Calculated properties

With DFT-r2SCAN, we obtain for Y2Hf4Ga3N3 [Cmcm] a bulk modulus B$_0$ of 138 GPa.